wurtzite GaN, point defect Na_Ga, charge +1, spin 3/2, about C3v symmetry, nucleus: Ga with 4 N at 1.92 to 1.96 Å, 1.96 Å from the atom with the most spin, mean of 3 alike; r2SCAN on HSE06 geometries; ⁶⁹Ga quadrupolar coupling constant CQ 13.2 MHz; N↑ − N↓ in the atom's Voronoi cell -0.005 electrons